formula	symmetry	system	method	result
Rb2Br3ClF2	P4/nmm	-	r2SCAN	formation energy per atom -1.5 eV/atom
orthorhombic CaPbTi₂O₆ (calcium lead titanium oxide)	#25	-	r2SCAN	V/N 13 Å³/atom
KCl3	Pnnm	-	r2SCAN	orientation-averaged dn/dp 73.15 10⁻³ per GPa; maximum acousto-optical figure of merit n⁶p²/(ρv³) for longitudinal sound waves 204.19 10⁻¹⁵ s³/kg; maximum Brillouin figure of merit n⁷p²/(ρv) 1790.2 10⁻⁹ m² s/kg
monoclinic F8 Hf7 O10	#10	-	HSE06	computed VBM–CBM gap 5.7 eV
trigonal NaCaAu₂P₂ (sodium calcium gold phosphide)	#164	-	r2SCAN	V/N 21 Å³/atom
NbZn2Ga	P4/mmm	-	PBEsol	intrinsic (phonon-limited) resistivity along the easy transport direction at 300 K 6.67 micro-ohm cm; ratio of the largest to the smallest principal resistivity 1.11; resistivity due to phonon scattering at 77 K, calculated with Ziman's formula 0.87 micro-ohm cm; temperature coefficient of resistivity (TCR) due to electron-phonon scattering at 300 K 0.37 % per K; τ_Drude(300 K) 28.3 fs; unscreened plasma energy ħω_p calculated with the PBEsol functional 5.01 eV
K2SiH6	P63mc	-	r2SCAN	formation energy per atom -0.2 eV/atom
tetragonal Mn₃AuZn intermetallic	#107	-	r2SCAN	signed spin polarisation of the current (majority +, minority −) 32 %; min. plasma freq. over all directions 2.18 eV; ħω_p (largest principal component) 5.08 eV; ρ0λ 15.4 10⁻¹⁶ Ω m²; best-axis ρλ product 12.0 10⁻¹⁶ Ω m²; product of bulk resistivity and mean free path along the least favourable axis 34.6 10⁻¹⁶ Ω m²
Mg2ScNbO6	R3	-	r2SCAN	V/N 11 Å³/atom
cubic CuGaAl intermetallic	#216	wavelength: 350, thickness: 10	r2SCAN	b* -24; C* value in CIELAB colour space 24; solar absorptivity of a planar surface 28 %; T_vis (daylight, 10 nm thick film) 32 %; energy width of the hyperbolic regime 0.00 eV; reflectivity difference ΔR between polarisations at λ = 350 nm 0 points
tetragonal I1 P5 Zn4	#82	-	the Wannier-Mott model (on r²SCAN's masses and permittivity)	Wannier-Mott exciton radius 14.8 angstrom; Wannier-Mott exciton binding energy 0.054 eV
Sr2PbSe3	P4/mmm	-	r²SCAN+rVV10	mean effective mass m* of the heavier charge carrier 0.21 mₑ